First-principles data

## GaN (gallium nitride) (P63mc), ordered alloy with Ge substituting for 1 of 8 Ga atoms, hexagonal wurtzite, P3m1-symmetric Ga7GeN8 cell with no net charge, stretched along [0001], free of lateral and shear stress
r2SCAN meta-GGA results
remark: run without spin, though a magnetic state lies lower at the highest stress
distance between the Ge-N neighbours that the load stretches most (at 11.2% tensile strain): 2.254 Å
distance between the Ge-N neighbours that the load stretches most (at 11.9% tensile strain): 2.308 Å
distance between the Ge-N neighbours that the load stretches most (at 12.5% tensile strain): 2.451 Å
distance between the Ge-N neighbours that the load stretches most (at 13.1% tensile strain): 2.471 Å
distance between the Ge-N neighbours that the load stretches most (at 13.8% tensile strain): 2.552 Å
distance between the Ge-N neighbours that the load stretches most (at 14.4% tensile strain): 2.587 Å